- non-crystalline In–Ga–Zn oxide with [In]:[Ga]:[Zn] = 4:2:3, Ga atom (with a share of the trapped electrons; neighbours O at 1.89, 1.92 and 1.92 Å; nearest metal Zn at 2.53 Å; 1.62 Å from the defect) at an O vacancy (charge 0; the missing O was bonded to 1 In, 1 Ga and 1 Zn; nearest metals Ga at 1.6 Å, Zn at 1.7 Å, In at 2.3 Å, In at 3.0 Å and Zn at 3.1 Å): r2SCAN ΔSCF (remark: not checked against measurements; a learned potential made the glass) core-level Ga 2p binding-energy shift (relative to its element's mean in the defect-free film) -0.53 eV
- amorphous In-Ga-Zn oxide (In:Ga:Zn = 1:3:6), Ga atom (neighbours O at 1.82, 1.89 and 1.90 Å; H at 1.55 Å; nearest metal Zn at 2.90 Å; 1.55 Å from the defect) at an O vacancy holding one H (charge +1; as H on metal; the missing O was bonded to 2 Ga and 1 Zn; nearest metals Ga at 1.8 Å, Zn at 2.3 Å, Ga at 2.3 Å, Zn at 3.1 Å and Ga at 3.1 Å): r2SCAN ΔSCF (remark: not checked against measurements; a learned potential made the glass; without the cell's charged background, about 0.2 eV higher per unit of positive charge) core-level Ga 2p binding-energy shift (relative to its element's mean in the defect-free film) -0.12 eV
- non-crystalline In–Ga–Zn oxide with [In]:[Ga]:[Zn] = 1:2:1, Ga atom (with a share of the trapped electrons; neighbours O at 1.83, 1.90 and 1.91 Å; nearest metal In at 2.64 Å; 2.0 Å from the defect) at an O vacancy (charge 0; the missing O was bonded to 3 In and 1 Ga; nearest metals In at 1.3 Å, Ga at 2.0 Å, In at 2.4 Å, In at 2.5 Å and Zn at 3.1 Å): LAK ΔSCF on r2SCAN geometries (remark: not checked against measurements; a learned potential made the glass) core-level Ga 2p binding-energy shift (relative to its element's mean in the defect-free film) -0.15 eV
- non-crystalline In–Ga–Zn oxide with [In]:[Ga]:[Zn] = 10:1:1, Ga atom (with a share of the trapped electrons; neighbours O at 1.85 and 1.86 Å; nearest metal In at 2.90 Å; 2.86 Å from the defect) at an O vacancy holding one H (charge -1; as H on metal; the missing O was bonded to 3 In; nearest metals In at 2.1 Å, In at 2.2 Å, In at 2.4 Å, Ga at 2.9 Å and In at 3.5 Å): LAK ΔSCF on r2SCAN geometries (remark: not checked against measurements; a learned potential made the glass; it may ionize in a larger cell; metals trap two of the electrons, and in HSE06 such forms are almost never as stable as charge +1; includes a lasting rearrangement of the glass; without the cell's charged background, about 0.2 eV higher per unit of positive charge) core-level Ga 2p binding-energy shift (relative to its element's mean in the defect-free film) -0.44 eV